Within r²SCAN+D3(BJ)-ATM, Hf2Sn2Se7S [Cm] (remark: doubtful: it includes the strain energy of another functional's geometry) is found to have an E_mix (ref. HfSnS4 and HfSnSe4, both P3m1) of -8.403 meV per atom.